DFT results

Formula, Symmetry, System, measured, Method, Remark, Electron effective mass m* [m₀]
orthorhombic Hf2MgO5, "Cmcm, orthorhombic", "under uniaxial strain of +2.25% in the [001] direction, other dimensions fixed", -, GGA-PBEsol, -, 0.46
trigonal AlInSb2, "P3m1, trigonal", +1% uniaxial strain parallel to [11-20], -, LDA, -, 0.09
trigonal C5Si4Sn, "P3m1, trigonal", "biaxial ε_∥ = +0.75%, (0001) plane", -, GGA-PBEsol, -, 0.33
rhombohedral PbS2Zn, "R-3m, rhombohedral", -, -, GGA-PBE, doubtful: the gap is so narrow that the bands may be inverted, 0.21
In2AlP2As, I-4m2, -, -, GGA-PBEsol, -, 0.08
KYHf2O6, Amm2, -, -, r²SCAN, doubtful, 1.02
CdCoF4, Cmmm, -, -, mBJ, -, 0.64
Bi2Te3, R-3m, -1.5% biaxial strain in the (0001) plane, "unstrained Bi2Te3 (tetradymite, R-3m): electron mass = 0.58 m_e (density-of-states)", PBE+D3(BJ), -, 0.09
monoclinic Mo2S7SeW2, "Pm, monoclinic", "biaxial ε_∥ = -1%, (001) plane", -, LDA, doubtful, 0.58
monoclinic Cu5O4Tl3, "C2, monoclinic", -, -, GGA-PBE, -, 1.11
tetragonal InN2Sc, "P4/mmm, tetragonal", "under uniaxial strain of +1.5% in the [001] direction, other dimensions fixed", -, WC, -, 0.11
hexagonal hafnium silicate, "P-6m2, hexagonal", -, -, AM05, -, 0.66
Na2HgI4, I-4, -2% biaxial strain in the (001) plane, -, GGA-PBE, -, 0.69
rhombohedral Cl6PbZn, "R-3, rhombohedral", -, -, r2SCAN+D3(BJ), -, 0.63
tetragonal Br4CaSr, "P4/nmm, tetragonal", -, -, r2SCAN+D3(BJ), -, 0.37
Cd4ZnHgTe6, Pm, +2.25% uniaxial strain along [010], -, GGA-PBEsol, -, 0.04
trigonal Ag2Br3Cu, "P-3m1, trigonal", -, -, r2SCAN+D3(BJ), -, 0.21
Y3Sc4AlN8, Pm, -, -, GGA-PBE, doubtful: the gap is so narrow that the bands may be inverted, 0.23
Pd3P2S8, P-3m1, -1% biaxial strain in the (0001) plane, -, rev-vdW-DF2, -, 1.01
trigonal Cd2SeTe2Zn, "P3m1, trigonal", "biaxial ε_∥ = +1.5%, (0001) plane", -, GGA-PBEsol, -, 0.06
AlB5N4P2, Cm, -, -, rev-vdW-DF2, -, 0.97
beta-Si3N4, P63/m, -0.8% uniaxial strain along [0001], "Si3N4 (amorphous): electron mass = 0.5 m_e (film, approximate value)", GGA-PBE, -, 0.51
orthorhombic Al2N3Y, "Cmc21, orthorhombic", -1% uniaxial strain parallel to [010], -, GGA-PBE, -, 0.61
monoclinic In2N4ScY, "Cm, monoclinic", -, -, optB88-vdW, -, 0.13